PBEsol predicts that the (101) surface of Co4PdAl5 (space group P4/mmm) (8.3 Å film) has a magnetic moment of 0.20 μB/atom.

PBEsol predicts that the (001) face of NiCo4 (space group No. 71) (film thickness 18.3 Å) has a magnetic moment of 1.45 μB/atom.

HSE06 gives the (001) face of Cr2ScTe4 (space group No. 12) (film thickness 18.4 Å) a magnetic moment of 1.00 μB/atom.

r2SCAN+rVV10 gives Rh6Mn2B (space group No. 225) a magnetic moment of 0.92 μB/atom.

HSE06 gives In4Rh5Mn (space group No. 123) a magnetic moment of 0.49 μB/atom.

HSE06 predicts that the (11-20) surface of WCr3Al2C2 (space group P3m1) (5.7 Å film) has a magnetic moment of 0.83 μB/atom.

PBEsol predicts that the (10-11) face of Ni (space group No. 166) (film thickness 10.5 Å) has a magnetic moment of 0.67 μB/atom.

HSE06 predicts that Ni5Co2Fe (space group No. 65) has a magnetic moment of 1.36 μB/atom.

PBEsol predicts that the (11-20) face of Cu2AgCo (space group No. 160) (film thickness 6.5 Å) has a magnetic moment of 0.44 μB/atom.

PBEsol gives the (100) face of AlMn5 (space group No. 65) (film thickness 3.9 Å) (remark: doubtful) a magnetic moment of 0.19 μB/atom.

BEEF-vdW gives Mn2CoCuZn4 (space group Pmmm) a magnetic moment of 0.84 μB/atom.

HSE06 gives the (100) face of MnCaCsCl6 (space group No. 5) (film thickness 10.4 Å) a magnetic moment of 0.44 μB/atom.

PBEsol gives the (010) face of Ru2GdB2 (space group No. 70) (film thickness 4.4 Å) a magnetic moment of 1.41 μB/atom.

HSE06 gives Cr3Zn2O8 (space group No. 12) a magnetic moment of 0.46 μB/atom.

r2SCAN gives a (110) slab of Zn4Cr (≈13-Å-thick layer, film plane {210} in the underlying cubic frame, outermost Zn exchanged for Cu) a magnetic moment of 0.80 μB/atom.

PBEsol+SOC gives CsEuS2 (space group R-3m) a magnetic moment of 1.49 μB/atom.

PBEsol predicts that the (100) face of Mn3Sr2As2O2 (space group No. 139) (film thickness 5.8 Å) has a magnetic moment of 0.99 μB/atom.

WC predicts that Fe5Si2Ge (space group No. 139) has a magnetic moment of 0.47 μB/atom.

PBEsol gives a (110) slab of AlRhFeHf (ca. 9 Å thick, outermost aluminum exchanged for thallium) a magnetic moment of 0.16 μB/atom.

HSE12s predicts that the (11-20) face of NiCoLa2O6 (space group No. 148) (film thickness 5.4 Å) has a magnetic moment of 0.30 μB/atom.

r2SCAN gives the (110) surface of Fe4ZnGa (space group C2/m) (10.5 Å film) a magnetic moment of 1.78 μB/atom.

r2SCAN gives the (001) face of Ni5Pd2Co (space group No. 71) (film thickness 7.5 Å) a magnetic moment of 0.82 μB/atom.

HSE06 gives the (010) surface of FeBi2SnO6 (space group P21/c) (12.0 Å film) a magnetic moment of 0.40 μB/atom.

r2SCAN gives Hf3Cr2N5 (space group I4/mmm) a magnetic moment of 0.61 μB/atom.

PBEsol gives the (110) surface of MnNi3Ga (space group C2/c) (7.8 Å film) a magnetic moment of 0.78 μB/atom.

r2SCAN gives the (110) face of Ni3PdPtFe5 (space group No. 99) (film thickness 5.5 Å) a magnetic moment of 1.81 μB/atom.

r2SCAN+rVV10 gives the (110) face of Co3ZrSc2 (space group No. 123) (film thickness 8.8 Å) a magnetic moment of 0.27 μB/atom.

r2SCAN+rVV10 predicts that a sheet of MnC2O6 (space group R-3) (4 layers) has a magnetic moment of 0.33 μB/atom.

r2SCAN+rVV10 gives the (100) face of beta-CrRbCl3 (space group No. 12) (film thickness 12.0 Å) (remark: not the ground state) a magnetic moment of 0.80 μB/atom.

r2SCAN gives ErAg2In (space group Fm-3m) a magnetic moment of 0.72 μB/atom.

PBEsol+SOC gives RuPrSi2 (space group No. 11) a magnetic moment of 0.51 μB/atom.

PBEsol gives NiLaO3 (space group No. 167) a magnetic moment of 0.05 μB/atom.